r²SCAN shifted to the HSE06 gap predicts that CuPb2KF8 [P-1] has a direct optical absorption coefficient α at λ = 589 nm of 8.0 per μm.